Simulation summary

Task: estimate the r2SCAN ΔSCF on r2SCAN+rVV10 geometries result for a Cl atom (bonded to 2 Hf of the surface) of reacted SiMe2Cl2 (split into C2H6ClSi (on Hf and O) and Cl (on Hf)) on clean (-111) face of HfO<sub>2</sub> in the monoclinic phase (surface coverage 0.76 nm⁻²) (remark: not checked against measurements; other products may be lower).
Answer: core-level Cl 2p3/2 binding-energy shift (relative to Cl bonded to Si in gaseous SiMe2Cl2) -2.25 eV, initial-state part of the Cl 2p3/2 shift (relative to Cl bonded to Si in gaseous SiMe2Cl2) -0.57 eV and final-state (screening) part of the Cl 2p3/2 shift (relative to Cl bonded to Si in gaseous SiMe2Cl2) -1.68 eV